compound; space group; system; functional; remark; surface energy γ [J m-2]
Pb4SnS5; I4/mmm; (100) surface, 4.2 Å film; DFT (PBE); -; 0.16
FeCoNi; Imm2, No. 44; (010) slab, thickness t = 5.3 Å; EAM (force field); -; 1.84
HfZrZn; I4mm, No. 107; (110) slab, thickness t = 11.4 Å; DFT (LDA); doubtful: it includes the strain energy of another functional's geometry; 1.92
BiSbSTe2; C2/m; (010) surface, 8.4 Å film; DFT (PBEsol); doubtful: it includes the strain energy of another functional's geometry; 0.31
Co3Fe2Ni; Pmm2, No. 25; (110) slab, thickness t = 8.1 Å; PET-OMat-S (machine-learned potential); -; 2.08
Cu4Al3; R-3m, No. 166; (11-20) slab, thickness t = 6.7 Å; MACE-MPA-0 (machine-learned potential); -; 1.11
PtNiSi2; Pmn21; (100) surface, 7.0 Å film; DFT (PBEsol); -; 1.88
PdNiGeSi; Pmn21, No. 31; (100) slab, thickness t = 6.9 Å; DFT (r2SCAN); doubtful: it includes the strain energy of another functional's geometry; 1.52